Simulation summary

- Ca2IrAl3 (space group R-3m): DFT-r2SCAN principal EFG component Vzz at the Ca site 0.74 ×10²¹ V/m², EFG asymmetry (Ca) 0.00, size of the Ca NMR quadrupolar coupling CQ 0.726 MHz, maximum calcium nuclear quadrupole resonance (NQR) frequency 0.156 MHz, principal EFG component Vzz at the Al site -1.95 ×10²¹ V/m², EFG asymmetry (Al) 0.03
- OsSc3Zn2 (space group Cmmm): DFT-r2SCAN principal EFG component Vzz at the Zn site -0.44 ×10²¹ V/m², EFG asymmetry (Zn) 0.29, size of the Zn NMR quadrupolar coupling CQ 1.28 MHz, maximum zinc nuclear quadrupole resonance (NQR) frequency 0.379 MHz
- ytterbium disilicide (YbSi2) (space group I41/amd): DFT-r2SCAN principal EFG component Vzz at the Si site -2.23 ×10²¹ V/m², EFG asymmetry (Si) 0.90
- K3Au3Sb2 (space group R-3m): r2SCAN+rVV10 principal EFG component Vzz at the Sb site 3.63 ×10²¹ V/m², EFG asymmetry (Sb) 0.00, size of the Sb NMR quadrupolar coupling CQ 47.6 MHz, maximum antimony nuclear quadrupole resonance (NQR) frequency 14.3 MHz
- Ag2AuY2 (space group I4/mmm): DFT-r2SCAN principal EFG component Vzz at the Y site 0.92 ×10²¹ V/m², EFG asymmetry (Y) 0.00, principal EFG component Vzz at the Ag site 1.85 ×10²¹ V/m², EFG asymmetry (Ag) 0.00
- Lu2Zn17 (space group R-3m): DFT-r2SCAN principal EFG component Vzz at the Lu site 0.32 ×10²¹ V/m², EFG asymmetry (Lu) 0.00, size of the Lu NMR quadrupolar coupling CQ 26.6 MHz, maximum lutetium nuclear quadrupole resonance (NQR) frequency 5.70 MHz
- CaMnO6Te (space group P-31c): r2SCAN+U principal EFG component Vzz at the Ca site -1.64 ×10²¹ V/m², EFG asymmetry (Ca) 0.00, size of the Ca NMR quadrupolar coupling CQ 1.62 MHz, maximum calcium nuclear quadrupole resonance (NQR) frequency 0.346 MHz, principal EFG component Vzz at the Mn site 0.79 ×10²¹ V/m², EFG asymmetry (Mn) 0.00
- B3Ba3F5O9Sr4 (space group P63mc): DFT-r2SCAN principal EFG component Vzz at the Ba site 9.34 ×10²¹ V/m², EFG asymmetry (Ba) 0.12, size of the Ba NMR quadrupolar coupling CQ 53.3 MHz, maximum barium nuclear quadrupole resonance (NQR) frequency 26.7 MHz, principal EFG component Vzz at the B site 2.59 ×10²¹ V/m², EFG asymmetry (B) 0.03
- BaCu2Sb2 (space group P4/nmm): DFT-r2SCAN principal EFG component Vzz at the Ba site 2.72 ×10²¹ V/m², EFG asymmetry (Ba) 0.00, size of the Ba NMR quadrupolar coupling CQ 15.5 MHz, maximum barium nuclear quadrupole resonance (NQR) frequency 7.76 MHz
- La3Rb4S8Tl (space group R-3m): r2SCAN+rVV10 principal EFG component Vzz at the Tl site 1.44 ×10²¹ V/m², EFG asymmetry (Tl) 0.00, principal EFG component Vzz at the La site 6.27 ×10²¹ V/m², EFG asymmetry (La) 0.06, size of the La NMR quadrupolar coupling CQ 31.2 MHz, maximum lanthanum nuclear quadrupole resonance (NQR) frequency 6.69 MHz
- Li2C6H4O8S2·2H2O (space group P-1): r2SCAN+rVV10 principal EFG component Vzz at the Li site 0.047 ×10²¹ V/m², EFG asymmetry (Li) 0.53, size of the Li NMR quadrupolar coupling CQ 0.045 MHz, maximum lithium nuclear quadrupole resonance (NQR) frequency 0.024 MHz, principal EFG component Vzz at the S site 1.57 ×10²¹ V/m², EFG asymmetry (S) 0.73
- Ba3Mn2NbO9 (space group C2/m): r2SCAN+U principal EFG component Vzz at the Mn site -1.83 ×10²¹ V/m², EFG asymmetry (Mn) 0.03, size of the Mn NMR quadrupolar coupling CQ 14.6 MHz, maximum manganese nuclear quadrupole resonance (NQR) frequency 4.37 MHz, principal EFG component Vzz at the Nb site -8.27 ×10²¹ V/m², EFG asymmetry (Nb) 0.05